First-principles data

Task: estimate the PBE0-D3(BJ)/SMD//B3LYP-D4 with no outer waters result for the aqueous equilibrium [BiCl(H2O)7]²⁺ + Cl⁻ ⇌ [BiCl2(H2O)6]⁺ + H2O (remark: the same calculation in ωB97M-V/SMD missed its lab check; the method's mean absolute error on like measurements is 8.8 log units).
Answer: binding constant expressed as log10 K at 25 °C 9.7

Q: What does r2SCAN-D4/SMD//B3LYP-D4 with 12 explicit outer waters give for ligand substitution in water (C₄H₄O₆²⁻ + [Sc(H₂O)₇]³⁺ ⇌ [Sc(C₄H₄O₆)(H₂O)₄]⁺ + 3 H₂O) (ligand, in any protonation state: L-tartrate) (remark: the same calculation in ωB97M-V/SMD missed its lab check; the method's mean absolute error on like measurements is 1.9 log units)?
A: The binding constant expressed as log10 K at 25 °C is 8.5.

Task: estimate the ωB97M-V/C-PCM//B3LYP-D4 with no outer waters result for [Fe(H₂O)₆]³⁺ + H₃SiO₄⁻ ⇌ [Fe(H₃SiO₄)(H₂O)₅]²⁺ + H₂O in water (ligand, in any protonation state: silicate) (remark: the same calculation in ωB97M-V/SMD missed its lab check).
Answer: binding constant expressed as log10 K at 25 °C 34.9

Q: What does r2SCAN-D4/SMD//B3LYP-D4 with no outer waters give for the aqueous equilibrium [Co(H2O)6]²⁺ + C6H4NO2⁻ ⇌ [Co(C6H4NO2)(H2O)4]⁺ + 2 H2O (ligand, in any protonation state: picolinate) (remark: the same calculation in ωB97M-V/SMD missed its lab check; the method's mean absolute error on like measurements is 8.8 log units)?
A: The binding constant expressed as log10 K at 25 °C is 14.0.

Q: What does ωB97M-V/SMD//B3LYP-D4 with 12 explicit outer waters plus a DLPNO-CCSD(T) correction found without them give for the aqueous equilibrium [Ga(H2O)6]³⁺ + C6H4O2²⁻ ⇌ [Ga(C6H4O2)(H2O)4]⁺ + 2 H2O (ligand, in any protonation state: catecholate) (remark: the same calculation in ωB97M-V/SMD missed its lab check; the method's mean absolute error on like measurements is 2.3 log units)?
A: The binding constant expressed as log10 K at 25 °C is 24.1.

Task: estimate the r2SCAN-D4/SMD//B3LYP-D4 with 12 explicit outer waters result for the aqueous equilibrium [Ga(H2O)6]³⁺ + C6H5O⁻ ⇌ [Ga(C6H5O)(H2O)5]²⁺ + H2O (ligand, in any protonation state: phenolate) (remark: the same calculation in ωB97M-V/SMD missed its lab check; the method's mean absolute error on like measurements is 1.9 log units).
Answer: binding constant expressed as log10 K at 25 °C 3.6

Q: What does r2SCAN-D4/SMD//B3LYP-D4 with no outer waters give for the aqueous complexation equilibrium Cu(C₂H₃N₃)(H₂O)₂⁺ + C₂H₃N₃ = Cu(C₂H₃N₃)₂⁺ + 2 H₂O (ligand, in any protonation state: 1,2,4-triazole) (remark: the same calculation in ωB97M-V/SMD missed its lab check; the method's mean absolute error on like measurements is 8.8 log units)?
A: The binding constant expressed as log10 K at 25 °C is 4.8.

Task: estimate the ωB97M-V/SMD//B3LYP-D4 with no outer waters result for the conversion of aqueous [Hg(H₂O)₆]²⁺ to [Hg(C₅H₇O₂)(H₂O)]⁺ with uptake of one C₅H₇O₂⁻ and loss of 5 H₂O (ligand, in any protonation state: acetylacetonate) (remark: this method missed its lab check; the method's mean absolute error on like measurements is 8.1 log units).
Answer: binding constant expressed as log10 K at 25 °C 21.0 and standard Gibbs energy of reaction (ΔrG°) at 25 °C -119.7 kJ mol⁻¹

Task: estimate the PBE0-D3(BJ)/SMD//B3LYP-D4 with no outer waters result for the aqueous complexation equilibrium Cu(H₂O)₄⁺ + C₆H₁₅NO₃ = Cu(C₆H₁₅NO₃)(H₂O)⁺ + 3 H₂O (ligand, in any protonation state: triethanolamine) (remark: the same calculation in ωB97M-V/SMD missed its lab check; the method's mean absolute error on like measurements is 8.8 log units).
Answer: binding constant expressed as log10 K at 25 °C 8.2

Task: estimate the ωB97M-V/SMD//B3LYP-D4 with 12 explicit outer waters result for F⁻ coordination to aqueous [SiF₅(H₂O)]⁻ that releases H₂O and forms [SiF₆]²⁻ (remark: this method missed its lab check; the method's mean absolute error on like measurements is 1.8 log units).
Answer: binding constant expressed as log10 K at 25 °C 0.6 and standard Gibbs energy of reaction (ΔrG°) at 25 °C -3.7 kJ mol⁻¹

Q: What does r2SCAN-D4/SMD//B3LYP-D4 with no outer waters give for the aqueous equilibrium [Pb(H2O)6]²⁺ + C2H3N3 ⇌ [Pb(C2H3N3)(H2O)5]²⁺ + H2O (ligand, in any protonation state: 1,2,4-triazole) (remark: the same calculation in ωB97M-V/SMD missed its lab check; the method's mean absolute error on like measurements is 8.8 log units)?
A: The binding constant expressed as log10 K at 25 °C is -1.5.

Task: estimate the r2SCAN-D4/SMD//B3LYP-D4 with 12 explicit outer waters result for the reaction [ZnCl(H₂O)₅]⁺ + Cl⁻ ⇌ [ZnCl₂(H₂O)₂] + 3 H₂O in aqueous solution (remark: the same calculation in ωB97M-V/SMD missed its lab check; the method's mean absolute error on like measurements is 1.9 log units).
Answer: binding constant expressed as log10 K at 25 °C 1.0